LaAg2GeSb in P4/nmm
functional: r2SCAN meta-GGA
remark: doubtful
average DOS within approximately ±0.2 eV of the Fermi level: 0.120 states/eV per atom

cubic Cu$_{2}$LuMg in #225
functional: WC
average DOS within approximately ±0.2 eV of the Fermi level: 0.682 states/eV per atom
⟨v$_{F}$⟩: 5.351 10⁵ m/s